Calculated properties

## CdCoO₂ [P4/mmm, #123]
PET-OMat-S (machine-learned potential) results
ΘD (elastic): 390.0 K

## KRhSeS [C2/m, #12]
hybrid DFT (HSE06) results
ΘD (elastic): 322.1 K

## ZrTaIr₂ [P4/mmm, #123]
DFT (PBEsol) results
ΘD (elastic): 285.5 K

## HfTi3Zr4O4 [P3m1]
DFT (r2SCAN) results
ΘD (elastic): 515.8 K

## ordered Mg₀.₅Zn₀.₅Ge₀.₅Si₀.₅As₂ [I-4, #82]
DFT (r2SCAN) results
ΘD (elastic): 336.1 K

## MgAuBiTe₃ [P2₁/m, #11]
DFT (r2SCAN) results
ΘD (elastic): 140.3 K

## Ba2Sr3Pd [Immm]
DFT (PBEsol) results
ΘD (elastic): 140.5 K

## Ti4Nb2CN5 [C2/m]
DFT (PBEsol) results
ΘD (elastic): 842.5 K

## Y₃Ga₂Sn₂ [C2/m, #12]
DFT (r2SCAN) results
ΘD (elastic): 288.8 K

## Rh₄PdPt₃O₈ [R-3m, #166]
MACE-MPA-0 (machine-learned potential) results
ΘD (elastic): 286.8 K

## ordered Mg₀.₂₅Hg₀.₇₅S₀.₂₅Te₀.₇₅ [Amm2, #38]
PET-MAD-S 1.6 (machine-learned potential) results
ΘD (elastic): 135.7 K

## AgAl₅Se₈ [P-42m, #111]
DFT (PBEsol) results
ΘD (elastic): 239.5 K